{"compound": "free-standing (100) slab of polar orthorhombic (Pca21) HfO₂ with 6 cation layers", "system": "polar axis c, 1×2 cell, bare, doped with 1 Nb for Hf and 1 N for O per 51 Å² cell, dopants in the outermost cation layer", "method": "r²SCAN+rVV10", "remark": "not checked against measurements; the doped film is only metastable", "mean Nb ECoN": 4.0, "average Nb bond length [Å]": 1.905, "average q_Bader(Nb) [e]": 2.63, "⟨N_cat⟩ of N": 4, "average N bond length [Å]": 2.170, "average q_Bader(N) [e]": -1.58}